{"compound": "clean (100) surface of TiN", "system": "bis(ethylcyclopentadienyl)ruthenium adsorbed on a full inhibitor layer of 3-hexyne (bound by hexyne → C6H9* + ½ H2; 2.8 per nm²), surface cell area 1.78 nm²", "method": "r2SCAN+rVV10", "remark": "its electronic state is in doubt", "minimum Ru(molecule)–H(inhibitor) distance [Å]": 2.93, "elevation of the precursor's Ru above the highest non-hydrogen atom of the undisturbed layer [Å]": 1.8, "sum of the Bader net atomic charges over the adsorbed molecule [e]": 0.01}
{"compound": "4H-SiC", "space_group": "P63mc", "system": "B on C's site next to N on C's site, 4H polytype, charge +1, spin 1/2, on the hexagonal site of C and the quasi-cubic site of C, about C1 symmetry, nucleus: B with 4 Si at 1.92 to 2.00 Å, part of the defect and with the most spin", "method": "PBEsol on HSE06 geometries", "isotropic component of the boron-11 hyperfine interaction [MHz]": 8.25, "dipolar hyperfine coupling T of ¹¹B (A∥ = a_iso + 2T) [MHz]": 16.1, "nuclear quadrupole coupling constant of ¹¹B [MHz]": 1.37, "local spin population from Voronoi analysis [electrons]": 0.232}
{"compound": "Al", "space_group": "Fm-3m", "system": "free-standing 1.13 nm thick (110) film, 8 atomic layers", "method": "RPBE on rescaled r2SCAN geometries", "N(E_F) [states/(eV atom)]": 0.459}
{"compound": "bare W(110) versus amorphous Si3N4 with 4.3 NH2 and 4.3 NH per nm²", "system": "initial uptake of MoO2Cl2 after the inhibitor dichlorodimethylsilane (100 Pa; a layer with a one-molecule gap in each cell wherever it stays), precursor at 10 Pa", "method": "transition-state theory on rev-vdW-DF2//r2SCAN+rVV10 (no better than guessing on published processes)", "remark": "this method missed its lab check on sticking probabilities; first steps on ideal surfaces, not a film's selectivity; one patch of a glass that a learned potential made; the slab has a lower form; this approach missed its lab check on selectivity; uptake on Si3N4 is rough; uptake on W(110) may be too high", "decadic logarithm of the uptake rate ratio r(W(110))/r(Si₃N₄) at 250 °C": 4.4, "decadic logarithm of the uptake rate ratio r(W(110))/r(Si₃N₄) at 400 °C": 3.9, "decadic logarithm of the uptake rate ratio r(W(110))/r(Si₃N₄) at 550 °C": 3.7}
{"compound": "Si-terminated TaSi₂(101̄2) with one Ta atom 0.8 Å below the surface replaced by O", "system": "structural relaxation displaces oxygen from the site", "method": "RPBE on rescaled rev-vdW-DF2 geometries", "remark": "the same calculation in rev-vdW-DF2 missed its lab check on pure metals; a host atom moved far off its site; metastable, as a structure with a displaced host atom lies lower", "incorporation energy of O in place of Ta (vs. gaseous H₂O less H₂ for O, crystalline Ta for the removed atom) [eV]": 1.99, "energy of the impurity at this site relative to the same kind of site 4.2 Å deep (negative means more stable here) [eV]": -2.33}
{"compound": "Ti in place of one Mo atom 0.7 Å below the stepped Mo(321) surface", "method": "RPBE on rescaled rev-vdW-DF2 geometries", "remark": "the same calculation in rev-vdW-DF2 missed its lab check on pure metals", "ΔE_sub (Ti from Ti(s), Mo to Mo(s)) [eV]": -0.89, "energy of the impurity at this site relative to the same kind of site 4.0 Å deep (negative means more stable here) [eV]": -0.10}
{"compound": "elementary step CH₂NH₂* + * → CH₂NH* + H* on NiSi₂(111) with Si termination", "method": "RPBE//rev-vdW-DF2", "remark": "not checked against measurements", "reaction energy for separately adsorbed reactants and products [eV]": 0.28}
{"compound": "gaseous ZnBrI", "system": "name: bromoiodozinc", "method": "ωB97M-V//ωB97X-D3(BJ)", "I 5p contribution to the orbital from which the electron is removed in vertical ionisation [%]": 96, "r_rms (ionized orbital, vertical ionization) [Å]": 1.7}
{"compound": "a single N adatom on Ni(111)", "method": "RPBE", "minimum adatom–Ni distance at the TS of the lowest-barrier hop [Å]": 1.73, "height above the topmost atom of the clean surface at the saddle point of the lowest-barrier hop [Å]": 0.93, "net atomic charge from Bader analysis at the saddle of the easiest hop [e]": -0.87, "size of the adatom's Hirshfeld spin moment at the activated state of the easiest hop [Bohr magnetons]": 0.01}
{"compound": "a free-standing (100) film of 8 cation layers cut from tetragonal (P42/nmc) HfO2", "system": "indexed on a 3.6 × 3.6 × 5.2 Å cell, with 1 H2O taken up on each face per 37 Å² cell", "method": "r2SCAN on r2SCAN+rVV10 geometries", "remark": "not checked against measurements; it may have no barrier to the lower form; only metastable", "E_rel w.r.t. monoclinic P21/c bulk and H₂O(g) at 0 K [meV per cation]": 355.8}
{"compound": "titanium silicide TiSi₂", "space_group": "Fddd", "system": "Fe diffusion via vacancies, occupying the Ti lattice site, associated with a missing Ti atom, lattice constants in the order c > b > a", "method": "RPBE on r2SCAN geometries", "Fe magnetic moment in the lowest-energy configuration [Bohr magnetons]": 0.0}
{"compound": "the reaction Ru(dmbd)* + O* → Ru* + CH3C(CH2)C(CH3)CH2O* on Ru(10-15)", "system": "dmbd: 2,3-dimethylbutadiene", "method": "RPBE//rev-vdW-DF2", "remark": "the saddle is only one stage's, and another may be higher; DFT didn't follow the whole path", "activation energy E_a (reference: reactants adsorbed separately) [eV]": 2.37}
{"compound": "substitutional Zn at the Co site 3.0 Å below the Co/Si-terminated CoSi(100) surface", "method": "BEEF-vdW on rescaled rev-vdW-DF2 geometries", "remark": "the same calculation in rev-vdW-DF2 missed its lab check on pure metals; the clean slab may be magnetic", "reaction energy for substituting Zn for Co, consuming solid Zn and forming ferromagnetic solid Co [eV]": 1.81}
{"compound": "one V atom on free-standing monolayer 1H-WS2 with one S vacancy in the upper face", "method": "RPBE on r2SCAN+rVV10 geometries", "remark": "not checked against measurements; from below, a trap on the path costs more to leave", "E_b(top→bottom) through the sheet, referenced to the landing site [eV]": 4.41, "through-sheet diffusion barrier from below, starting at the landing site [eV]": 2.81}
{"compound": "rutile TiO₂ supercell (8 formula units) with 1 Al substituting for Ti and 1 F for O", "system": "minimum-energy configuration among those tried, (110) film with in-plane lattice fixed to IrO₂, SG Cm, ideal rutile axes a ≤ b, one domain, 0 K, constant strain", "method": "DFT-PBEsol", "remark": "the same calculation in r2SCAN+rVV10 missed its lab check; the cell is polar, so this may be a frozen ferroelectric's response; undoped rutile TiO2 comes out much too soft", "average static dielectric constant": 64.6, "static dielectric constant perpendicular to the film": 92.7, "static k-value in the a direction": 74.8, "static relative permittivity along the b axis": 74.8, "static k value in the c direction": 44.3}
{"compound": "aqueous cleavage of the In-O bond of In(OH)2(H2O)-OSn(OH)3 (a cluster model of an oxide of In, Ga, Zn or Sn, such as IGZO or ITO) by HCl", "system": "3 additional explicit water molecules, 1 M preassociated etchant, incoming ligand binds to the metal first", "method": "r2SCAN-D4/SMD//B3LYP-D4", "remark": "this method missed its lab check; the metal has fewer neighbors than in many solids, so may react far more easily than its film; the metal may hold too few waters; ωB97M-V's barriers on metals are below measured ones; forms with a further bridge, which can be much lower, were left out", "overall free-energy barrier ΔG‡ (25 °C, largest climb from the reactants or any earlier minimum) [kJ/mol]": 39.1, "lg(k/s⁻¹) per bond from Eyring theory at 25 °C and c(preassociated etchant) = 1 mol/L": 6.0}
{"compound": "Ta", "space_group": "Im-3m", "system": "in hydrostatic tension", "method": "DFT-r2SCAN", "remark": "past the first instability in r2SCAN", "σ_hyd (tensile, mean linear strain 20%) [GPa]": 38.0, "σ_hyd (tensile, mean linear strain 22%) [GPa]": 37.2}
{"compound": "CuAu-I ordered In₀.₅Ga₀.₅As", "system": "migration of the Ge interstitial, an ordered alloy, path: the lowest for long-range travel within one plane, charge +2", "method": "DFT-HSE06", "remark": "a rival form or path lies close; not checked against measurements", "lowest principal value of the migration dipole tensor, P_saddle − ⟨P_ground⟩ with the ground state averaged over its orientations (positive when it dilates the lattice) [eV]": -4.4, "middle principal value of the elastic dipole difference between the transition state and the orientational average of the ground state, positive for expansion [eV]": -1.2, "max. principal value of the migration dipole tensor, transition state minus orientational average of the ground state (> 0 for expansion) [eV]": 9.2}
{"compound": "intermetallic TiAl", "space_group": "P4/mmm", "system": "(111) cleavage, L1_0 structure, cleaved at an interlayer spacing of 2.31 Å, mixed Ti-Al termination on both surfaces", "method": "DFT-r2SCAN", "remark": "r2SCAN probably overstates the clean faces' magnetism", "largest magnetic moment on any atom after rigid separation by 0.45 Å [Bohr magnetons]": 0.66, "largest magnetic moment on any atom after rigid separation by 0.6 Å [Bohr magnetons]": 0.69, "largest magnetic moment on any atom after rigid separation by 0.65 Å [Bohr magnetons]": 0.70, "largest magnetic moment on any atom after rigid separation by 0.8 Å [Bohr magnetons]": 0.72, "largest magnetic moment on any atom after rigid separation by 1.05 Å [Bohr magnetons]": 0.78, "largest magnetic moment on any atom after rigid separation by 1.4 Å [Bohr magnetons]": 0.90}
{"compound": "InGaZnO₄ in a low-density amorphous state at 4.75 g/cm³", "system": "O atom (bonded to 3 In and 1 Zn; 3.89 Å from the defect) at an O vacancy holding one H (charge -1; as H on metal; the missing O was bonded to 1 In, 1 Ga and 2 Zn; nearest metals Zn at 1.7 Å, Ga at 2.0 Å, Zn at 2.3 Å, In at 2.5 Å and Zn at 3.2 Å)", "method": "DFT-r2SCAN", "remark": "such values missed their lab check; a learned potential made the glass; it may ionize in a larger cell; metals trap two of the electrons, and in HSE06 such forms are almost never as stable as charge +1", "¹⁷O quadrupolar coupling constant C_Q [MHz]": 3.94, "asymmetry η_Q of the quadrupole coupling tensor": 0.86}
{"compound": "Mg at the Σ13 (320)[001] symmetric tilt grain boundary in fcc Cu", "system": "substituting for Cu 1.7 Å from the boundary plane, one solute atom per 0.69 nm²", "method": "DFT-r2SCAN", "remark": "this method missed its lab check", "solute binding energy relative to a substitutional site in bulk Cu, negative if bound [eV]": -0.40}
{"compound": "atomic O adsorbed on hydroxylated rutile SnO2(110), with 4.7 terminal OH and 4.7 bridging OH per nm²", "system": "surface coverage 0.78 /nm²", "method": "r2SCAN+rVV10", "remark": "at best metastable, as a reacted form is lower in r2SCAN+rVV10; a bond of the surface opens", "net Bader charge of the adsorbate [e]": -0.62, "change in vacuum level on adsorption [eV]": 0.04, "adsorbate magnetic moment, Hirshfeld spin analysis, magnitude [Bohr magnetons]": 0.00}
{"compound": "Al substituting for Ti in a Ti₃AlC(001)/monoclinic HfO₂(001)/Ti₃AlC(001) stack", "system": "7.5×10¹³ cm⁻² in the electrode's outermost atomic plane at interface 1, on a site with bonds to 4 Al, 1 C and 1 O", "method": "DFT-r2SCAN", "remark": "one site in one model", "shortest bond length of the Al atom, to O [Å]": 1.82, "aluminum Bader charge [e]": 1.52}
{"compound": "ZrO₂ in the monoclinic P21/c structure, Sn content 3.12% of cation sites, uncompensated oxygen-vacancy content 3.12% of oxygen sites", "system": "fully relaxed Zr₃₁SnO₆₂ supercell, one special quasi-random structure", "method": "DFT (LDA)", "remark": "not checked against measurements", "ΔE relative to the polar Pca2_1 phase [meV per formula unit]": -40.9}